(101)-oriented alpha-cristobalite SiO2 with 4.9 Q3 Si-OH surface sites per nm², loss peak (mostly the symmetric C-H stretch of CH3 bonded to Si) in the infrared difference spectrum (after less before, reacting groups only, field normal to the surface, 20 cm-1 line width) of the step O-SiMe3* + SiH2Cl2 → O-SiH2Cl* + SiMe3Cl (earlier: SiMe3(NMe2) binds at O-H and loses NMe2 as HNMe2), 1.6 nm² cell by r2SCAN+rVV10 (remark: not checked against measurements; the product may have lower forms) → infrared intensity lost (per cell, as that of one line of the same height) 2.1 km/mol